Computed values

Mn6Ga2Al (C2/m, monoclinic)
functional: HSE
remark: doubtful: it includes the strain energy of another functional's geometry
energy of formation: 0.0 eV/atom

Sn5Ge3O8 (I4mm)
functional: r²SCAN
density: 5.933 g/cm³
mean distance to the nearest neighbour: 2.114 Å
lattice constant a: 7.440 Å
lattice constant c: 9.499 Å
mean distance from the Sn site to its 4 nearest neighbours: 2.219 Å

C6Cl6 (P21/c)
functional: rVV10
hole mass (harmonic mean over directions): 3.054 m_e

Sc3CoIn2 (P4/mmm, tetragonal), P = 5 GPa
functional: GGA-PBEsol
net moment: 0.0 μB/atom

HfH2S2 (C2/m)
functional: rev-vdW-DF2
volume: 19 Å³/atom

CsScCdF6 (P312)
functional: r²SCAN
calculated band gap: 5.9 eV

Ge3Si4C3 (R3m, rhombohedral)
functional: SCAN+rVV10
remark: doubtful: it includes the strain energy of another functional's geometry
energy of formation: 0.5 eV/atom

Fe8Mn3Pt2Ni3 (Amm2, orthorhombic)
functional: SevenNet-0 (machine-learned potential)
remark: doubtful: it relaxed to a cell whose proportions differ from the given one's by over 8%; without LO-TO splitting
top optical phonon: 301 cm-1

1T-PtSe2 (P-3m1), +0.5% uniaxial strain along [11-20]
functional: r2SCAN+D3(BJ)
mean transverse strain: -0.323 %

Rh5Al3 (Cmmm, orthorhombic)
functional: DFT-LDA
density of states within about 0.2 eV of the Fermi level: 0.660 states/eV per atom

ordered CuInS1.5Te0.5 (C2, monoclinic), P = 2 GPa
functional: r²SCAN
volume: 23 Å³/atom

Pb3Sn2S3Te2 (R3m, rhombohedral)
functional: PET-OMAD-S (machine-learned potential)
lowest optical phonon at the zone centre (negative if imaginary): 32.27 cm⁻¹

CaV2O6 (P4/mmm)
functional: r²SCAN
energy of formation: -2.7 eV/atom
experiment: CaV2O6 (C2/m): formation enthalpy = -2329.3 kJ/mol (single crystal, 298 K)

CeFe2Zn3 (P6/mmm, hexagonal)
functional: GGA-PBEsol
remark: doubtful
density of states within about 0.4 eV of the Fermi level: 1.542 states/eV per atom
largest spin moment on one atom: 2.061 μB

CsK2Cr3Te6 (C2/m), spins alternating (100) planes
functional: HSE
net moment: 0.0 μB/atom

Ta2IrAl3 (P6_3/mmc, hexagonal), P = 8 GPa
functional: r²SCAN
volume: 15 Å³/atom

TaPd9Ga2 (P4/mmm, tetragonal)
functional: HSEsol
calculated band gap: 0.0 eV

Ni3AgSn2Sb (Cm, monoclinic), (100)-plane biaxial strain: +3%, cell clamped out of plane
functional: HSE
calculated band gap: 0.0 eV

ordered NaBa0.5Sr0.5BO3 (C2/m, monoclinic), C2/m ordering, 60% unlike pairs
functional: SCAN+rVV10
remark: doubtful: it includes the strain energy of another functional's geometry
energy of formation: -2.8 eV/atom

SbCl5 (P2_1/c, monoclinic)
functional: r2SCAN+D3(BJ)
hole mass (harmonic mean over directions): 2.305 m_e

ordered CuGaS1.5Te0.5 (C2, monoclinic)
functional: r²SCAN
shear modulus (Hill average): 35.42 GPa
Young's modulus (Hill average): 91.74 GPa
Poisson's ratio (Hill average): 0.295
longitudinal speed of sound in a polycrystal: 4.963 km/s
transverse speed of sound in a polycrystal: 2.676 km/s

Mg2Ag3PdAl4 (P1, triclinic), uniaxial strain ε = +2.4% along [100]
functional: GGA-PBEsol
volume: 17 Å³/atom

CsCl-type FeRh
functional: HSE
calculated band gap: 0.0 eV

LaNd2SnO (P4/mmm, tetragonal), -1% isotropic strain within the (001) plane
functional: HSE
net moment: 1.6 μB/atom